Relaxed structures from a DFT study of an O vacancy in amorphous In-Ga oxide (In:Ga = 1:1)

They can include metastable forms and reference structures, such as a clean host or a free molecule. Learned potentials proposed many of the starting structures, and made any amorphous part.

A periodic cell (Ga36In36O107, charge +2), relaxed in HSE06:
179
Lattice="13.2129 0 0 0 13.2129 0 0 0 13.2129" pbc="T T T"
In 5.671 5.774 0.005
In 8.14 8.291 0.138
O 2.742 7.79 0.243
O 5.784 0.19 0.3
Ga 13.032 5.071 0.295
O 8.733 12.152 0.359
Ga 13.041 0.274 0.583
O 2.792 0.861 0.634
In 4.641 2.053 0.575
O 11.301 0.91 0.728
O 6.328 3.552 0.698
O 10.08 7.551 0.701
In 10.101 5.479 0.91
Ga 2.861 6.129 0.958
In 0.229 10.05 1.02
In 3.296 9.587 1.144
O 6.876 7.065 1.282
O 1.246 5.498 1.488
O 0.563 12.128 1.601
O 3.542 3.453 1.742
Ga 6.845 0.204 1.792
O 8.394 1.352 1.845
In 11.841 2.752 1.818
O 8.86 9.597 1.788
Ga 2.433 12.628 1.8
O 11.776 4.812 1.882
O 4.52 5.968 1.884
Ga 8.941 11.399 2.035
O 0.292 1.431 2.059
O 8.593 4.88 2.193
O 3.749 11.42 2.181
Ga 10.331 8.591 2.25
In 7.434 3.177 2.468
O 1.483 9.266 2.47
O 11.808 9.625 2.475
Ga 5.582 7.398 2.578
O 4.633 8.893 2.559
O 5.764 1.457 2.677
In 2.088 2.33 2.667
O 7.37 12.036 2.877
O 10.264 12.234 3.028
Ga 4.239 4.39 3.223
Ga 1.088 5.309 3.316
O 2.613 0.432 3.397
O 10.043 7.244 3.423
O 11.155 1.875 3.582
O 0.629 3.564 3.616
O 6.043 4.214 3.707
In 8.25 6.223 3.687
In 12.795 0.604 3.849
In 9.388 0.841 3.795
In 4.675 10.578 3.817
O 2.87 5.507 3.9
O 0.025 6.569 4.046
O 6.421 7.029 4.185
In 0.671 8.593 4.2
In 11.293 10.719 4.22
In 4.498 0.927 4.267
O 3.522 2.851 4.309
O 8.565 2.824 4.423
O 6.407 9.774 4.638
O 12.82 12.011 4.728
In 11.343 6.315 4.797
O 9.383 10.319 4.79
In 7.476 11.518 5.048
O 5.283 12.386 5.1
O 9.398 5.31 5.157
O 11.967 8.739 5.21
O 2.297 7.699 5.312
Ga 0.228 3.387 5.523
In 6.769 3.417 5.482
O 11.789 4.281 5.48
O 8.558 13.188 5.483
O 0.217 1.544 5.568
Ga 10.067 3.463 5.623
Ga 6.488 8.269 5.646
O 3.785 10.306 5.635
Ga 2.735 5.967 5.816
O 1.051 10.042 5.853
O 5.173 2.119 6.072
Ga 3.536 3.247 6.136
O 1.796 4.254 6.066
O 8.28 7.885 6.066
Ga 0.826 11.817 6.18
O 4.387 4.966 6.29
Ga 2.586 9.17 6.356
Ga 9.091 9.514 6.385
O 10.406 1.76 6.459
O 2.467 12.623 6.615
Ga 4.245 11.811 6.683
O 7.574 2.11 6.934
O 7.145 4.932 6.908
O 11.167 6.711 6.968
O 7.731 10.573 6.961
In 8.985 6.209 7.098
O 5.482 7.684 7.111
Ga 11.946 8.454 7.056
Ga 8.932 0.661 7.213
In 12.251 1.241 7.338
O 9.82 4.248 7.507
Ga 5.566 5.846 7.452
O 10.525 9.591 7.544
O 13.036 12.526 7.529
Ga 5.968 1.247 7.642
O 13.07 3.231 7.648
O 2.914 2.513 7.731
O 2.433 6.134 7.666
O 4.54 0.126 7.851
Ga 2.78 0.674 8.02
O 4.973 10.733 8.036
In 11.762 4.818 8.067
O 2.925 8.711 8.058
O 0.083 8.552 8.22
O 10.183 12.767 8.213
O 7.255 13.13 8.231
In 8.07 3.447 8.429
In 1.706 4.219 8.375
Ga 1.517 7.417 8.58
Ga 4.675 9.007 8.623
Ga 10.402 11.024 8.767
In 6.878 11.111 8.796
O 0.221 5.704 8.984
O 8.377 6.817 8.976
O 9.038 1.687 9.076
O 5.841 5.399 9.213
O 6.165 2.318 9.265
O 12.192 1.024 9.534
O 1.895 0.371 9.55
O 8.809 10.498 9.626
In 0.164 12.396 9.618
O 6.37 9.097 9.657
Ga 10.404 0.73 9.854
O 3.104 4.659 9.941
O 11.8 10.972 9.904
In 4.92 3.711 10.235
O 8.496 4.278 10.231
In 8.474 8.469 10.198
O 1.24 10.741 10.164
In 7.463 0.764 10.259
O 11.559 4.47 10.261
Ga 7.367 5.813 10.307
O 1.44 7.646 10.416
O 3.935 9.113 10.446
In 13.05 9.251 10.393
O 11.756 7.578 10.549
Ga 12.723 5.983 10.75
O 1.414 2.766 10.936
O 6.714 12.121 10.911
Ga 10.067 3.872 11.111
O 9.453 12.946 11.083
In 12.692 2.275 11.342
In 2.886 10.781 11.306
O 10.588 2.099 11.367
O 3.818 12.645 11.364
In 3.141 7.3 11.459
Ga 5.594 9.117 11.471
In 2.462 0.994 11.567
Ga 2.322 4.223 11.571
O 6.348 4.631 11.589
O 7.962 6.952 11.627
In 8.712 11.096 11.746
O 3.981 2.589 11.821
O 9.721 9.133 11.831
O 0.864 5.373 11.917
O 5.184 7.368 11.959
O 0.365 0.414 12.058
O 7.787 1.758 12.059
O 7.217 9.681 12.191
Ga 5.363 12.149 12.232
Ga 11.182 7.987 12.317
Ga 7.525 3.493 12.466
O 3.487 5.319 12.599
O 11.68 6.065 12.635
O 12.552 9.19 12.601
O 4.731 10.425 12.607
O 9.259 4.118 12.777
In 9.497 0.844 12.974
O 1.974 10.611 13.149
O 12.76 3.264 13.194
